Computed values

| Crystal | Symmetry | Case | Functional | Remark | Result |
|---|---|---|---|---|---|
| gas-phase ion-pair dissociation e⁻ + ZrHCl → ZrH⁺ + Cl⁻ + e⁻ | - | - | r2SCAN-D4//ωB97X-D3(BJ) | not checked against measurements | thermochemical threshold at 0 K 8.40 eV |
| Si(111) surface with each topmost Si atom capped by a single CH₃ | - | etch step (*Si)3Si(CH3) + H2O(g) + H2O(g) → (*Si)3Si(OH) + CH4(g) + H2O(g) (H2O replacing CH3, with a second H2O as the proton's relay), periodic slab with a lateral area of 1.15 nm² | r2SCAN+rVV10 | - | outward dipole moment of the cell at the TS relative to the unreacted surface 0.25 e Å; Hirshfeld charge of the reacting Si in the TS 0.17 e; Hirshfeld charge of the reacting C in the TS -0.22 e; change in perpendicular dipole moment per cell from the starting surface to the end of the step (positive towards the vacuum, any evolved gas removed) -0.04 e Å |
| Si-O bond breaking by HF(aq) plus H₃O⁺(aq) in SiO₂ modeled as a SiF₃-OSiH₃ cluster | - | extra explicit H2O: 3, etchant: 1 mol/L, preassociated, mechanism: associative | PBE0-D3(BJ)/SMD//B3LYP-D4 | this method missed its lab check | ΔG of the product complex vs. separated reactants (25 °C) 35.2 kJ/mol |
| product-complex minimum on the gas-phase potential energy surface for HN(CH₃)₂ + Si(OCH₃)(OSiH₃)₃ → Si(OH)(OSiH₃)₃ + N(CH₃)₃ | - | singlet; second reactant: a molecular model of a methoxy group; surface modeled: silica | PW6B95-D3(BJ)//ωB97X-D3(BJ) | not checked against measurements | ΔH(298 K) relative to separated reactants -80.4 kJ/mol |
| Al(CH₃)(ads) on Cu(111) | - | simulation cell of 0.9 nm² in the surface plane | rev-vdW-DF2 | - | Φ(θ = 1.1 nm⁻²) 4.56 eV; mean atoms-in-molecules (Bader) net charge per adsorbate at 1.1 per square nanometre 0.97 e; Φ(θ = 4.4 nm⁻²) 4.23 eV; mean atoms-in-molecules (Bader) net charge per adsorbate at 4.4 per square nanometre 0.95 e; Φ(θ = 6.7 nm⁻²) 4.24 eV; mean atoms-in-molecules (Bader) net charge per adsorbate at 6.7 per square nanometre 0.95 e |
| a-HfO₂/a-SiO₂ MIM structure (TiN(001) electrodes, added O dose of 1.7 × 10¹⁴ atoms/cm²) | - | O atom (bonded to 2 Hf at 1.97 to 2.01 Å and 1 Ti at 2.04 Å; 2.0 Å into the amorphous HfO2 from the electrode's outer plane) in a stack | LAK ΔSCF on r2SCAN geometries | atoms' shifts narrowly missed their lab check; one small model of the interface; the shift's zero is unsure by a few tenths of an eV | E_B − ⟨E_B⟩ for O 1s (average taken in amorphous HfO₂, 3–5.5 Å from the metal) -0.54 eV |
| HCHO(ads) → HCO(ads) + H(ads) on hexagonal MoSi₂(10-11) (Si termination) | - | - | RPBE//rev-vdW-DF2 | not checked against measurements | energy change of the surface reaction, each species adsorbed on its own 0.47 eV |
| Ge(100)-(2×1)-H with singly H-terminated dimer atoms | - | reaction Ge-H* + Hf(NMe2)4 → Ge-Hf(NMe2)3* + HNMe2 (ligand exchange on a hydrogen-ended surface), 1.28 nm² slab cell | RPBE//r2SCAN+rVV10 | not checked against measurements | E_ads of the unreacted molecule (negative = bound) 0.53 eV; reaction energy from separated reactants to separated products 0.33 eV; energy of reaction from isolated reactants to adsorbed products, before any product desorbs 0.76 eV; E_des of the gaseous product -0.42 eV |
| HCOOH on Ir(111) | - | - | rev-vdW-DF2 | this method missed its lab check | E_ads (negative if bound) -0.74 eV; formation energy w.r.t. H₂O(g) + CH₄(g) + H₂(g) 1.23 eV |
| ZrHCl₂ → ZrCl₂ + H (gas phase) | - | - | ωB97M-V//ωB97X-D3(BJ) | not checked against measurements | bond dissociation energy at 0 K 3.12 eV |
| B2 RuAl | Pm-3m | S on Al's site | DFT-PBEsol | not checked against measurements | relaxation volume -2.7 Å³; dE_f/dε for biaxial strain in the (001) plane, tension positive 38 meV/%; strain coefficient of the formation energy for uniaxial stress along [100], tension positive 13 meV/% |
| gaseous Rh(NMe2) | - | name: (dimethylamido)rhodium | binary-encounter-Bethe (BEB) theory on Hartree-Fock orbitals with an ωB97M-V threshold | not checked against measurements; Hartree-Fock's electronic state may differ from DFT's | peak value of the total electron ionisation cross-section Q_ion 14.7 Å²; position of the maximum in the electron ionisation cross-section 74 eV |